DFT results

MgZn3Se4 in P-43m by r2SCAN+D4 -> atomic volume 23 Å3/atom
hexagonal YHBrI in P63mc, under 1 GPa by rVV10 (remark: without LO-TO splitting) -> highest optical phonon frequency at Γ 1009 1/cm
delafossite PtCoO2, -1.2% (0001) biaxial strain by DFT-r2SCAN -> out-of-plane strain ε_⊥ for the (0001) orientation 0.532 %
rhombohedral Sc2InGaN4 in R3m, +2.4% strain applied along the [0001] axis by SCAN+rVV10 -> theoretical energy band gap 1.2 eV
orthorhombic ordered Mo0.5W0.5Ge2 in Cmmm by SCAN+rVV10 -> theoretical energy band gap 0.0 eV
rhombohedral InAl3P2As2 in R3m, +1% (0001) biaxial strain by GFN1-xTB (tight binding) -> atomic volume 23 Å3/atom
tetragonal B3N2As in I-4m2, -3.6% strain along the [001] axis, no transverse cell relaxation by DSH -> theoretical energy band gap 1.8 eV
tetragonal Au5Cu4 in I4/mmm by EAM (force field) (remark: doubtful: it relaxed to a cell whose proportions differ from the given one's by over 8%) -> c44 56.83 GPa, ν_VRH 0.388, longitudinal sound velocity v_l (polycrystalline) 3.493 km s⁻¹, shear sound speed (polycrystalline) 1.496 km s⁻¹, θ_D^el 204.9 K